Calculated properties

## chalcopyrite copper thiogallate, -1.5% biaxial strain in the (001) plane
evGW0@PBEsol results
calculated smallest direct gap: 1.937 eV
measured: unstrained CuGaS2 (I-42d): band gap = 2.43 eV